DFT results

Within r2SCAN+rVV10 with HSE06 band edges, NbAs$_2$ (20-1) [C2/m] on top of InGaZnO$_4$ (11-20) [R3m] (remark: this method failed a lab check: a barrier's change between two metals on one substrate) is found to have an n-SBH of 0.18 eV and a p-SBH of 2.81 eV. Sc$_5$Si$_3$/ZnO (000-1) was studied in r2SCAN, where its interface energy E$_{int}$ equals -4.37 J/m^2.